First-principles data

MnP-type PdSn, -0.5% (010) biaxial strain
functional: LAK
calculated energy gap: 0.00 eV
measured: unstrained PdSn (B31, Pnma): band gap 0 eV (a metal, no gap)

ordered InP0.5As0.5 (P-4m2), +1% (110) biaxial strain
functional: GGA-PBE
strain perpendicular to the (110) plane: -1.099 %

beta-Sn3N4 (P63/m)
functional: GGA-PBE
remark: doubtful: it includes the strain energy of another functional's geometry
formation energy from the elements: 0.35 eV atom⁻¹

Fe2Ni (P-3m1), +0.75% (10-10) biaxial strain
functional: MEAM (force field)
E(ε) − E(0): 1.069 meV atom⁻¹
average in-plane stress (tensile positive): 1.964 GPa

2H-WSe2, +1.5% [1-100]/[0001] shear strain
functional: LDA
remark: doubtful
electron band mass: 0.44 mₑ

pyrochlore Gd2Ge2O7
functional: PBE+U
highest spin moment of any atom: 6.840 μ_B

Bi2Te3 (R-3m)
functional: LDA
calculated energy gap: 0.15 eV
measured: band gap 0.13 eV (298 K)

WN (P6_3mc)
functional: r²SCAN
electronic DOS in a window of about ±0.2 eV centered on the Fermi energy: 0.657 states/eV per atom
Fermi velocity averaged over the Fermi surface: 4.097 10⁵ m/s
arithmetic mean of the Voigt and Reuss shear moduli: 68.18 GPa
VRH-averaged elastic modulus E: 191.0 GPa
second-order elastic constant C11: 362.1 GPa
second-order elastic constant C12: 272.7 GPa
measured: WN (phase not stated): Young's modulus 390 GPa (single crystal)

Pb3SSeTe (Imm2)
functional: GGA-PBE
formation energy from the elements: -0.33 eV atom⁻¹

ScLuGa2O6 (P-3m1)
functional: MACE-MPA-0 (machine-learned potential)
remark: without LO-TO splitting
highest-frequency Γ mode without LO–TO splitting: 651 cm-1

B2 NiMn, under uniaxial strain of -4.5% in the [111] direction
functional: LDA
electronic DOS in a window of about ±0.2 eV centered on the Fermi energy: 0.753 states/eV per atom
Fermi velocity averaged over the Fermi surface: 3.527 10⁵ m/s
spin polarization around the Fermi energy: -59.55 %
highest spin moment of any atom: 3.527 μ_B
axial stress under uniaxial loading (tensile positive): -16.44 GPa

IrCu (P-6m2), on the lattice of NiCu
functional: GGA-PBE
resistivity–mean free path product in the basal plane: 5.311 10⁻¹⁶ Ω m²
out-of-plane (c-axis) ρλ product: 7.537 10⁻¹⁶ Ω m²